Simulation summary

crystal	symmetry	system	functional	elastic constant C44 [GPa]	Poisson's ratio (Hill average)	longitudinal speed of sound in a polycrystal [km/s]	transverse speed of sound in a polycrystal [km/s]	elastic Debye temperature [K]
PbSrBa	#129	lattice parameters set to BaCaPb values	DFT-PBEsol	9.91	0.311	2.815	1.474	145.7